Calculated properties

At the HSE06 on r²SCAN geometries level, an O atom (bonded to 3 In; 3.45 Å from the defect) at an O vacancy holding one H (charge +1; as H on metal; the missing O was bonded to 3 In and 1 Ga; nearest metals In at 2.2 Å, In at 2.3 Å, Zn at 2.8 Å, In at 2.8 Å and Ga at 3.3 Å) in a-InGaZnO (In:Ga:Zn = 4:1:1) (remark: such values missed their lab check; a learned potential made the glass) shows a ¹⁷O quadrupole coupling constant (C_Q) of 3.72 MHz.